| Compound | Symmetry | Case | Theory | Remark | Result |
|---|---|---|---|---|---|
| NbRuAl2 | P4/mmm, No. 123 | - | DFT-LDA | - | formation energy per atom -0.47 eV atom⁻¹ |
| Ba3InO | R-3m, No. 166 | indium-site zinc, 1 in 7 | r2SCAN meta-GGA | doubtful: the average over energy may be far from the value at the Fermi level itself, and can even change the other way | electronic DOS in a window of about ±0.4 eV centered on the Fermi energy 0.744 states/eV per atom |
| Mg4TeSeCl4 | C2/m, No. 12 | - | r²SCAN+D3(BJ) | - | cell volume per atom 22.6 Å^3/atom |
| In2AlN3 | I-4m2, No. 119 | (1 0 0) surface plane, 5.1 Å film | DFT-LDA | - | ionization potential (IP) 5.26 eV |
| BaGa4O7 | C2/c, No. 15 | neutral gallium vacancy (site 2 of 2), 24-atom cell | GGA-PBEsol | - | net μ_spin per cell 3 Bohr magnetons; largest atomic spin magnetic moment 0.668 Bohr magnetons |
| Y6RuIn2 | P31m, No. 157 | - | HSE06 hybrid DFT | - | electronic DOS in a window of about ±0.4 eV centered on the Fermi energy 0.902 states/eV per atom |
| HfGe2BiO8 | - | (100) thin film, about 10 Å thick, with S for the outermost O | HSE06 hybrid DFT | - | theoretical band gap 0.00 eV |
| Bi3InS6 | Cm, No. 8 | bismuth-site zinc (site 3 of 3), 1 in 9 | HSE06 hybrid DFT | doubtful: the k-mesh, or the interpolation on it, may be too coarse | theoretical max. energy gap near E_F 1.410 eV; net μ_spin per cell 0.500 Bohr magnetons |